First-principles data

clean W(110) vs. a-Si3N4 bearing 4.3 NH2/nm² and 4.3 NH/nm², initial uptake of HfCl4 after the inhibitor acetylacetone (enol) (100 Pa; a layer with a one-molecule gap in each cell wherever it stays), precursor at 10 Pa / transition-state theory on rev-vdW-DF2//r2SCAN+rVV10 (no better than guessing on published processes) (remark: this method missed its lab check on sticking probabilities; first steps on ideal surfaces, not a film's selectivity; one patch of a glass that a learned potential made; the slab has a lower form; this approach missed its lab check on selectivity; uptake on Si3N4 may be too high; uptake on W(110) may be too high) / log10 of the ratio of the uptake rate on W(110) to that on Si3N4 at 150 °C 0.0 / log10 of the ratio of the uptake rate on W(110) to that on Si3N4 at 250 °C 0.0 / log10 of the ratio of the uptake rate on W(110) to that on Si3N4 at 350 °C 0.0